Fe3Co4Ni2Si3 [P-3m1], -1% biaxial strain in the (0001) plane / DFT-PBE / net moment: 1.1 μB per atom
ZnMnO<sub>2</sub> [Pmc2<sub>1</sub>], -3% biaxial strain in the (001) plane, other dimensions held / DFT-PBE / net moment: 1.2 μB per atom